crystal, symmetry, case, functional, result
Ba2GaTaO6, Fm-3m, K on Ba's site, "the study of a defect (r2SCAN, against HSE06's band edges, with one trapped carrier's self-interaction removed)", "defect's formation energy in mid-gap, under the growth that favours it -0.36 eV"
Sc5Pd4Pt5ZnSn4(11-20), R3m, -, r²SCAN, work function 4.04 eV
Sc2B3C, Imm2, (011) surface, r²SCAN, surface energy 2.13 J/m²
LiMoIn26P26, R3m, (11-20) surface, r2SCAN+rVV10, ionization potential 5.06 eV